r2SCAN meta-GGA gives ScZrNi [Cm, No. 8] an average Bader volume of Sc of 13.5 Å³, an average Bader volume of Zr of 21.4 Å³ and an average Bader volume of Ni of 22.2 Å³.
r2SCAN meta-GGA gives Ti2Pd2In [P4/mbm] an average Bader volume of Ti of 10.6 Å³, an average Bader volume of Pd of 21.1 Å³ and an average Bader volume of In of 21.4 Å³.
r2SCAN+rVV10 predicts that Ba6PS2I3 [C2/m, No. 12] has an average Bader volume of Ba of 29.9 Å³, an average Bader volume of P of 42.8 Å³, an average Bader volume of S of 37.4 Å³ and an average Bader volume of I of 51.1 Å³.
r2SCAN meta-GGA predicts that ZnAs [P-1] has an average Bader volume of Zn of 15.8 Å³ and an average Bader volume of As of 25.8 Å³.
r2SCAN+U gives CoF2 [Pnma] an average Bader volume of Co of 9.4 Å³ and an average Bader volume of F of 13.3 Å³.
r2SCAN meta-GGA predicts that LaYNi4Sn2 [P-6m2, No. 187] has an average Bader volume of La of 22.4 Å³, an average Bader volume of Y of 15.3 Å³, an average Bader volume of Ni of 16.8 Å³ and an average Bader volume of Sn of 23.0 Å³.
r2SCAN meta-GGA predicts that CaGa2P2 [P63/mmc, No. 194] has an average Bader volume of Ca of 13.5 Å³, an average Bader volume of Ga of 17.5 Å³ and an average Bader volume of P of 28.1 Å³.
r2SCAN meta-GGA gives PuIrIn5 [P4/mmm, No. 123] an average Bader volume of Pu of 22.5 Å³, an average Bader volume of Ir of 24.8 Å³ and an average Bader volume of In of 23.0 Å³.